Computed values

| compound | space group | case | theory | remark | emission maximum assuming radiative hole capture by a center of charge -1 [eV] |
|---|---|---|---|---|---|
| cubic scandium(III) oxide | Ia$\bar{3}$, No. 206 | C$_{Sc}$, substitutional on Wyckoff letter d (multiplicity 24), surrounded by 6 oxygen atoms averaging 2.12 Å away | r2SCAN with HSE06 band edges | such peaks were too low in GaN; this method missed its lab check on levels | 2.06 |
| orthorhombic zirconium oxide | Pca2$_1$, No. 29 | Ti$_{Zr}$ | r2SCAN with HSE06 band edges | such peaks were too low in GaN; this method missed its lab check on levels | 3.12 |